Computed values

Formula & Case & Functional & Remark & ε$_{vert}$(+2→+1) − E$_{VBM}$(a-In$_2$O$_3$) [eV] & Relaxation energy after the vertical transition from charge +2 to +1 [eV] & Mass-weighted structural difference between the equilibrium geometries in charge states +2 and +1 [amu^½ Å] \\
\hline
O interstitial near the amorphous HfO$_2$/amorphous In$_2$O$_3$ interface & 2.3 Å into the amorphous In2O3 from interface 2, bonded to 1 In + 1 O at charge +2, bonded to 3 In at charge -2 & HSE06 & one site in one model; the glass itself may hold the carrier; not converged with the cell's size; this method missed its lab check; includes rebonding & 2.60 & 1.54 & 6.1 \\